Computed values

Formula, Space group, System, Functional, Remark, Result
beta-Mn-type Mo₃Al₂C, -, -1.6% uniaxial strain along [111], PET-MAD-S 1.6 (machine-learned potential), -, V/N 13 A^3/atom
trigonal AgAl₅, "P3̄m1, #164", -, GGA-PBEsol, -, ρ 4.142 g/cm3; average nearest-neighbour interatomic distance 2.808 angstrom; cell length a 2.867 angstrom; c 13.67 angstrom; average Ag-site bond length (12 nearest neighbors) 2.827 angstrom
orthorhombic CO₂, "Pbcn, #60", "-2.25% biaxial strain in the (100) plane, other dimensions held", r2SCAN+D3(BJ), -, lowest zone-center optical phonon frequency (negative if imaginary) -27.80 cm⁻¹
cubic SiH₄, "I4̄3m, #217", "-2.4% biaxial strain in the (111) plane, other dimensions held", DFT-LDA, -, theoretical Eg (direct) 5.594 eV
trigonal Al₃Ga₃Sb₄As₂, "P3m1, #156", -, r2SCAN+rVV10, doubtful: it includes the strain energy of another functional's geometry, formation energy -0.3 eV/atom
monoclinic C₃H₅N₃O₄, "Cc, #9", at 1.5 GPa, mBJ, -, theoretical bandgap energy 4.6 eV
monoclinic NiCo₂Se₄, -, -, RPA@r2SCAN, -, formation energy -0.3 eV/atom
hexagonal ordered Mg₀.₈₇₅Zn₀.₁₂₅, "P6̄m2, #187", "+1% uniaxial strain along [1-100], other dimensions held", r2SCAN meta-GGA, doubtful, D(E) averaged from about 0.2 eV below to about 0.2 eV above EF 0.288 states/eV per atom
tetragonal FeO₄, "I4̄2m, #121", -, sX-LDA, -, V/N 12 A^3/atom
orthorhombic MgMo₂O₄, "Imma, #74", -, PBEsol+DMFT, -, largest lasting magnetic moment of any d shell in the paramagnetic regime 0.421 Bohr magnetons; largest instantaneous d-electron local moment 1.775 Bohr magnetons
montroydite (HgO), Pnma, -, r2SCAN+D3(BJ), -, conduction-band effective mass 1.17 m_e
orthorhombic Sn₂MgO₃, "Pmn2₁, #31", "+2% biaxial strain in the (001) plane, other dimensions held", HSE06 hybrid DFT, doubtful, conduction-band effective mass 0.48 m_e
Nb2MoReTe8, P3m1, -, rVV10, -, formation energy -0.2 eV/atom
tetragonal HfCr₃N₂, "P4mm, #99", -, r2SCAN+SOC, doubtful, magnetic moment 0.5 μB/atom
trigonal CrMo₃C₂N₂, "P3m1, #156", -, GGA-PBEsol, -, V/N 9 A^3/atom
cubic In₂SnF₆, "Fm3̄m, #225", -, PET-MAD-S 1.6 (machine-learned potential), -, arithmetic mean of the Voigt and Reuss shear moduli 7.84 GPa; Hill-averaged Young's modulus 21.31 GPa; c11 36.20 GPa; c12 19.83 GPa; c44 7.62 GPa; Poisson's ratio νH in the Hill approximation 0.359
tetragonal W₅Mn₃, "I4/mmm, #139", on the lattice of Fe5Mn3, MACE-MPA-0 (machine-learned potential), -, arithmetic mean of the Voigt and Reuss shear moduli 162.4 GPa; Hill-averaged Young's modulus 451.3 GPa; c11 930.3 GPa; c12 512.1 GPa; c13 602.8 GPa; c33 855.6 GPa
C10F8, P21/c, +1.6% uniaxial strain along [010], rVV10, -, "total energy per atom referenced to zero strain 0.033 meV atom⁻¹; uniaxial stress (+ tensile, − compressive) 0.095 GPa"
tetragonal Fe₂AgGa₃, "P4/mmm, #123", on the lattice of Fe2AgAl3, r2SCAN meta-GGA, -, D(E) averaged from about 0.2 eV below to about 0.2 eV above EF 0.568 states/eV per atom; spin polarization P close to the Fermi level -45.44 %; max. atomic spin moment ms 2.010 Bohr magnetons
TiCo7, P-6m2, -, r2SCAN meta-GGA, doubtful, magnetic moment 1.2 μB/atom
Ba2PtPdSn4, Amm2, -, r2SCAN meta-GGA, -, V/N 28 A^3/atom
Ga4NP2Sb, Pmm2, -, GGA-PBEsol, -, theoretical bandgap energy 0.0 eV
cubic Nb₆MnMg, "Pm3̄, #200", -2.4% uniaxial strain along [111], r2SCAN+SOC, -, "total energy per atom referenced to zero strain 2.109 meV atom⁻¹; uniaxial stress (+ tensile, − compressive) -1.506 GPa"
monoclinic Mg₃Y₂Lu₂Co₂, "C2/m, #12", C2/m order with 75% unlike pairs, GGA-PBEsol, -, D(E) averaged from about 0.4 eV below to about 0.4 eV above EF 0.896 states/eV per atom; arithmetic mean of the Voigt and Reuss shear moduli 25.37 GPa; Hill-averaged Young's modulus 65.42 GPa; highest zone-center phonon frequency of the computed cell 257.9 cm⁻¹; ΔE vs. P2/m order -6.066 meV atom⁻¹; Poisson's ratio νH in the Hill approximation 0.289